First-principles data

When the point defect V_S[0] in Nd3CoAlS7 [P63, No. 173] (6c position, (x, y, z) = (0.1, 0.57, 0.28), sulfur-rich environment) is calculated with DFT (r2SCAN), the formation energy is 1.9 eV.